Calculated properties

molybdenite (MoS2) (#194), sodium interstitial (Na_i), μ_i = μ_i(pure element) for every species | r2SCAN+rVV10 with HSE06 band edges (remark: a lower state may be missing; not checked against measurements) | formation energy for E_F in the middle of the band gap: -0.53 eV | equilibrium charge state for a mid-gap Fermi level: 1 e
ZrO2 (Pca21), Cd on Zr's site, with the pure elements as reservoirs | r2SCAN with HSE06 band edges (remark: not checked against measurements) | formation energy for E_F in the middle of the band gap: 7.70 eV | equilibrium charge state for a mid-gap Fermi level: -2 e
α-Al2O3 (#167), magnesium interstitial (Mg_i), μ_i = μ_i(pure element) for every species | rev-vdW-DF2 with HSE06 band edges (remark: a lower state may be missing; not checked against measurements) | formation energy for E_F in the middle of the band gap: 2.48 eV | equilibrium charge state for a mid-gap Fermi level: 2 e
ferroelectric LiTaO3 (R3c), interstitial Mo, with the pure elements as reservoirs | r2SCAN with HSE06 band edges (remark: a lower state may be missing; an unsure finite-size correction; the guest may have taken a host atom's site; not checked against measurements) | formation energy for E_F in the middle of the band gap: -1.07 eV | equilibrium charge state for a mid-gap Fermi level: 5 e
C1 N4 Si2 (#41), hydrogen substituting for nitrogen (H_N), 8b site, 1 C neighbours, mean distance 1.21 Å, μ_i = μ_i(elemental phase) | r2SCAN with HSE06 band edges (remark: not checked against measurements) | formation energy for E_F in the middle of the band gap: 2.32 eV | equilibrium charge state for a mid-gap Fermi level: 0.00 e
Al7 Ga1 N8 (#8), phosphorus substituting for aluminum (P_Al), chemically ordered alloy, 4b position with a first shell of 4 N at a mean radius of 1.89 Å, each μ fixed at its elemental-phase value | r2SCAN with HSE06 band edges (remark: not checked against measurements) | formation energy for E_F in the middle of the band gap: 3.23 eV | equilibrium charge state for a mid-gap Fermi level: 2 e
zincblende ZnSe, lanthanum substituting for zinc (La_Zn), μ_i = μ_i(pure element) for every species | HSE06 (remark: a hybrid suits this metal reservoir poorly; not checked against measurements) | formation energy for E_F in the middle of the band gap: -1.43 eV | equilibrium charge state for a mid-gap Fermi level: 1 e | E_f(q = +1, E_F = E_VBM): -2.64 eV
cubic SrTiO3, indium substituting for strontium (In_Sr), μ_i = μ_i(pure element) for every species | HSE06 (remark: not checked against measurements) | formation energy for E_F in the middle of the band gap: 4.40 eV | equilibrium charge state for a mid-gap Fermi level: 1 e | E_f(q = +1, E_F = E_VBM): 2.73 eV | E_f(q = -1, E_F = E_VBM): 8.49 eV
B-Ta2O5, iron interstitial (Fe_i), μ_i = μ_i(pure element) for every species | rev-vdW-DF2 with HSE06 band edges (remark: a lower state may be missing; not checked against measurements) | formation energy for E_F in the middle of the band gap: -0.62 eV | equilibrium charge state for a mid-gap Fermi level: 3 e
hexagonal La2O3 (#164), sodium interstitial (Na_i), μ_i = μ_i(pure element) for every species | rev-vdW-DF2 with HSE06 band edges (remark: a lower state may be missing; not checked against measurements) | formation energy for E_F in the middle of the band gap: 0.78 eV | equilibrium charge state for a mid-gap Fermi level: 1 e
Mg1 O1 (#225), carbon substituting for oxygen (C_O), μ_i = μ_i(pure element) for every species | rev-vdW-DF2 with HSE06 band edges (remark: not checked against measurements) | formation energy for E_F in the middle of the band gap: 10.10 eV | equilibrium charge state for a mid-gap Fermi level: 0.00 e
rhombohedral Sb2Te3, sodium substituting for antimony (Na_Sb), μ_i = μ_i(pure element) for every species | rev-vdW-DF2 with HSE06 band edges (remark: an unsure finite-size correction; not checked against measurements) | formation energy for E_F in the middle of the band gap: -1.36 eV | equilibrium charge state for a mid-gap Fermi level: -2 e
zincblende CdS, silver substituting for cadmium (Ag_Cd), μ_i = μ_i(pure element) for every species | rev-vdW-DF2 with HSE06 band edges (remark: not checked against measurements) | formation energy for E_F in the middle of the band gap: 1.93 eV | equilibrium charge state for a mid-gap Fermi level: -1 e
Ge4 S1 Se3 (#2), carbon substituting for selenium (C_Se), ordered alloy, Wyckoff site 2i with 3 Ge neighbors at an average distance of 2.57 Å, chemical potentials of the pure elements | HSE06 (remark: not checked against measurements) | formation energy for E_F in the middle of the band gap: 3.28 eV | equilibrium charge state for a mid-gap Fermi level: -2 e | E_f(q = 0, E_F = E_VBM): 4.08 eV | E_f(q = -1, E_F = E_VBM): 4.31 eV | E_f(q = -2, E_F = E_VBM): 4.76 eV
rutile TiO2 (#136), gold interstitial (Au_i), μ_i = μ_i(pure element) for every species | rev-vdW-DF2 with HSE06 band edges (remark: a lower state may be missing; not checked against measurements) | formation energy for E_F in the middle of the band gap: 4.13 eV | equilibrium charge state for a mid-gap Fermi level: 3 e
sellaite (MgF2), antimony substituting for magnesium (Sb_Mg), μ_i = μ_i(pure element) for every species | rev-vdW-DF2 with HSE06 band edges (remark: not checked against measurements) | formation energy for E_F in the middle of the band gap: 6.12 eV | equilibrium charge state for a mid-gap Fermi level: 1 e
rutile GeO2, zinc interstitial (Zn_i), μ_i = μ_i(pure element) for every species | HSE06 (remark: a lower state may be missing; not checked against measurements) | formation energy for E_F in the middle of the band gap: 1.55 eV | equilibrium charge state for a mid-gap Fermi level: 2 e | E_f(q = +2, E_F = E_VBM): -2.25 eV
zincblende AlP (#216), nickel interstitial (Ni_i), μ_i = μ_i(pure element) for every species | rev-vdW-DF2 with HSE06 band edges (remark: a lower state may be missing; not checked against measurements) | formation energy for E_F in the middle of the band gap: 0.87 eV | equilibrium charge state for a mid-gap Fermi level: 0.00 e
tetragonal HfO2, scandium substituting for hafnium (Sc_Hf), μ_i = μ_i(pure element) for every species | rev-vdW-DF2 with HSE06 band edges (remark: not checked against measurements) | formation energy for E_F in the middle of the band gap: 0.42 eV | equilibrium charge state for a mid-gap Fermi level: -1 e
4H-SiC, erbium substituting for silicon (Er_Si), at the 2a Wyckoff position, CN = 4 (C), d_avg = 1.88 Å, Δμ_i = 0 for all exchanged species, referenced to the pure elements | HSE06 (remark: the guest's 4f shell is frozen; not checked against measurements) | formation energy for E_F in the middle of the band gap: 3.37 eV | equilibrium charge state for a mid-gap Fermi level: -1 e | E_f(q = +1, E_F = E_VBM): 4.01 eV | E_f(q = 0, E_F = E_VBM): 4.23 eV | E_f(q = -1, E_F = E_VBM): 4.94 eV
C-type Dy2O3, lanthanum substituting for dysprosium (La_Dy), at the 8a Wyckoff position, CN = 6 (O), d_avg = 2.28 Å, Δμ_i = 0 for all exchanged species, referenced to the pure elements | r2SCAN with HSE06 band edges (remark: the guest's 4f shell is frozen; not checked against measurements) | formation energy for E_F in the middle of the band gap: 0.64 eV | equilibrium charge state for a mid-gap Fermi level: 0.00 e
Al1 As4 In3 (#215), titanium interstitial (Ti_i), ordered structure, atoms exchanged with the bulk elements | HSE06 (remark: a lower state may be missing; a hybrid suits this metal reservoir poorly; not checked against measurements) | formation energy for E_F in the middle of the band gap: 0.62 eV | equilibrium charge state for a mid-gap Fermi level: 2 e | E_f(q = +3, E_F = E_VBM): -0.86 eV | E_f(q = +2, E_F = E_VBM): -0.42 eV | E_f(q = +1, E_F = E_VBM): 0.39 eV
alpha-As2Se3, germanium substituting for arsenic (Ge_As), 3-fold Se-coordinated 4e site, d_avg = 2.42 Å, each μ fixed at its elemental-phase value | rev-vdW-DF2 with HSE06 band edges (remark: not checked against measurements) | formation energy for E_F in the middle of the band gap: 0.12 eV | equilibrium charge state for a mid-gap Fermi level: -1 e
Hf1 O4 Zr1 (#4), boron interstitial (B_i), ordered structure, atoms exchanged with the bulk elements | r2SCAN with HSE06 band edges (remark: a lower state may be missing; not checked against measurements) | formation energy for E_F in the middle of the band gap: 0.46 eV | equilibrium charge state for a mid-gap Fermi level: 3 e
hexagonal InN, gallium substituting for indium (Ga_In), μ_i = μ_i(pure element) for every species | rev-vdW-DF2 with HSE06 band edges (remark: an unsure finite-size correction; not checked against measurements) | formation energy for E_F in the middle of the band gap: -0.99 eV | equilibrium charge state for a mid-gap Fermi level: 0.00 e
ceria (CeO2) (Fm-3m), As on Ce's site, with the pure elements as reservoirs | r2SCAN with HSE06 band edges (remark: not checked against measurements) | formation energy for E_F in the middle of the band gap: 8.05 eV | equilibrium charge state for a mid-gap Fermi level: 1 e
bixbyite In2O3 (Ia-3), Mn on In's site, on the 24d site with 6 O neighbours at a mean 2.19 Å, with the pure elements as reservoirs | HSE06 (remark: a lower state may be missing; a hybrid suits this metal reservoir poorly; not checked against measurements) | formation energy for E_F in the middle of the band gap: -0.92 eV | equilibrium charge state for a mid-gap Fermi level: 1 e | E_f(q = +1, E_F = E_VBM): -2.23 eV | E_f(q = 0, E_F = E_VBM): -0.71 eV
α-TeO2 (P41212), interstitial Cl, with the pure elements as reservoirs | rev-vdW-DF2 with HSE06 band edges (remark: a lower state may be missing; not checked against measurements) | formation energy for E_F in the middle of the band gap: 1.68 eV | equilibrium charge state for a mid-gap Fermi level: -1 e
ScAl7N8 (Cm), interstitial Ni, an ordered alloy, with the pure elements as reservoirs | r2SCAN with HSE06 band edges (remark: a lower state may be missing; not checked against measurements) | formation energy for E_F in the middle of the band gap: 4.13 eV | equilibrium charge state for a mid-gap Fermi level: 1 e
alpha-GeSe, hydrogen interstitial (H_i), μ_i = μ_i(pure element) for every species | rev-vdW-DF2 with HSE06 band edges (remark: not checked against measurements) | formation energy for E_F in the middle of the band gap: 0.82 eV | equilibrium charge state for a mid-gap Fermi level: 1 e
YAG (Y3Al5O12), tantalum substituting for yttrium (Ta_Y), μ_i = μ_i(pure element) for every species | r2SCAN with HSE06 band edges (remark: not checked against measurements) | formation energy for E_F in the middle of the band gap: 3.23 eV | equilibrium charge state for a mid-gap Fermi level: 2 e
zincblende AlSb, tellurium substituting for antimony (Te_Sb), μ_i = μ_i(pure element) for every species | HSE06 (remark: not checked against measurements) | formation energy for E_F in the middle of the band gap: 0.04 eV | equilibrium charge state for a mid-gap Fermi level: 1 e | E_f(q = +1, E_F = E_VBM): -0.84 eV | E_f(q = -1, E_F = E_VBM): 2.53 eV